{"formula": "Ni5Ag", "sg": "P4/mmm", "xc": "r2SCAN meta-GGA", "density [g/cm³]": 9.521, "mean nearest-neighbour distance [angstrom]": 2.453, "a [angstrom]": 2.563, "cell length c [angstrom]": 10.66, "average distance from the Ni site to its 12 nearest neighbors [angstrom]": 2.522}
{"formula": "TaPt2SeS4Te", "sg": "Cm", "xc": "r2SCAN+D3(BJ)", "density [g/cm³]": 8.004, "mean nearest-neighbour distance [angstrom]": 2.425, "lattice constant b [angstrom]": 3.532, "cell length c [angstrom]": 8.349, "conventional-cell β [°]": 105.0, "Se–neighbour distance averaged over the 3 closest atoms [angstrom]": 2.555}